DFT (LDA) predicts that an AgLaP₂S₆ monolayer with the CuInP₂S₆ prototype structure (uniform polarization reversal at fixed lattice) (remark: not checked against measurements) has a polarization reversal barrier of 249.04 meV per 10-atom cell.